AlCoMn (P42/mnm) by DFT-r2SCAN → average altermagnetic (AM) splitting of opposite-spin bands 0.023 eV, maximum altermagnetic spin splitting 0.29 eV, transport spin polarization for the optimal current direction 41 %